| formula | system | method | remark | result |
|---|---|---|---|---|
| aminated m-HfO2(001) with 3.8 bridging NH2/nm² and 3.8 bridging OH/nm² | reaction O-H* + MoO2Cl2 → O-MoO2Cl* + HCl at a full inhibitor layer of aniline (bound by aniline + NH2* → C6H6N* + NH3; 3.8 per nm²), less one molecule per cell,, 1.06 nm² supercell | ωB97M-V//r²SCAN+rVV10 | not checked against measurements; from a constrained structure, not a true saddle; the slab has a lower form; the true top may be higher | apparent barrier (transition state vs. separated reactants) -0.25 eV; activation energy E_a referenced to the adsorbed state 1.49 eV |
| bare W(110) | reaction [C4H9S]* + Mo(cht)(CO)3 → [C4H9S]Mo(cht)(CO)2* + CO (Mo(cht)(CO)3 = tricarbonyl(cycloheptatriene)molybdenum) at a full inhibitor layer of butanethiol (bound by BuSH → C4H9S* + ½ H2; 6.1 per nm²), 1.48 nm² cell | optB88-vdW//r²SCAN+rVV10 | not checked against measurements; from a constrained structure, not a true saddle | apparent barrier (transition state vs. separated reactants) 7.65 eV |